According to r²SCAN, Ca2Zn2Al [Immm] has an interband ε2 (3 eV) of 6.3 and an interband ε2 (5 eV) of 5.3.
According to r²SCAN, Sc3InO2 [Pmmn] (remark: metallic, and in good metals electrons carry most of the heat) has a bulk over shear modulus of 2.60, a longitudinal sound speed of 5.30 km/s, a transverse sound speed of 2.67 km/s, a mean sound speed of 2.99 km/s, a Debye temperature of 340 K and a minimum lattice thermal conductivity of 0.86 W/(m K).
According to r²SCAN+rVV10, Cs2AgMnSe4 [Fddd] has a mean Bader basin volume (Cs) of 38.6 Å³, a mean Bader basin volume (Ag) of 22.2 Å³, a mean Bader basin volume (Mn) of 11.7 Å³ and a mean Bader basin volume (Se) of 36.2 Å³.
At the r²SCAN shifted to the HSE06 gap level, SrBiIn2O6 [R3] shows a computed onset above band gap of 0.36 eV, an onset of direct absorption at 10 per μm of 1.33 eV, a direct absorption at 589 nm of 0.27 per μm and an efficiency of an ideal solar cell 0.5 μm thick by direct absorption of 15.8 %.
According to r²SCAN shifted to the HSE06 gap + spin-orbit coupling, YBiSe3 [P2_1/m] has a refractive index at 589 nm (along b) of 3.47, a refractive index at 589 nm (at 39° from a) of 3.43 and a refractive index at 589 nm (at 50° from c) of 3.80.
At the r²SCAN level, SrAu4Al8Si [I4/mmm] shows a mean Bader basin volume (Sr) of 18.0 Å³, a mean Bader basin volume (Au) of 37.3 Å³, a mean Bader basin volume (Al) of 8.3 Å³ and a mean Bader basin volume (Si) of 29.9 Å³.
According to r²SCAN, Ba3Zn2Ga4 [P-6m2] has an energy of formation of -0.45 eV per atom.
According to r²SCAN, WRuAl [Cmcm] has a field gradient Vzz (Al) of -0.50 ×10²¹ V/m², a field gradient's asymmetry (Al) of 0.35, a quadrupole coupling size (Al) of 1.76 MHz and a highest NQR line (Al) of 0.517 MHz.
At the r²SCAN level, Mg6AuIn2 [P-62m] shows an absorption of a small sphere in water (400 to 700 nm) of 8.6 μm²/μm³ and an absorption of a small sphere in water (700 to 1350 nm) of 2.5 μm²/μm³.
At the r²SCAN+rVV10 level, Y3As2Te [P-3m1] shows a permittivity at 633 nm (ε1) of 7.4 and a permittivity at 633 nm (ε2) of 4.4.
At the r²SCAN+rVV10 level, C8H6Br3NO [Pca2_1] shows an electrons per atom (filled shells, C 2p) of 2.7, a band centre from the valence band top (filled shells, C 2p) of -4.71 eV, an electrons per atom (filled shells, H 1s) of 0.7, a band centre from the valence band top (filled shells, H 1s) of -5.79 eV, an electrons per atom (filled shells, O 2p) of 4.6 and a band centre from the valence band top (filled shells, O 2p) of -3.48 eV.
According to r²SCAN, U2C2S [C2/c] has a net moment of 0.00 μB per atom.